Computed values

at 2090 nm, r2SCAN carried to HSE06's gap by Miller's rule predicts that Li2CdSiTe4 in I-4, #82 (wavelength: 2090) has a max. d_eff (phase-matched, λ = 2090 nm) of 31.59 pm/V, a phase-matched second-harmonic figure of merit d_eff²/n³ at a fundamental wavelength of 2090 nm of 71.689 pm²/V², an orientationally averaged second-order non-linear coefficient d for a 2090 nm pump of 26.94 pm/V and a largest second-harmonic d coefficient for all-parallel polarisations at a fundamental wavelength of 2090 nm of 36.81 pm/V.